Computed values

compound, symmetry, method, calculated band-gap energy [eV]
GeNCl, P4/nmm, hybrid DFT (HSE06), 0.69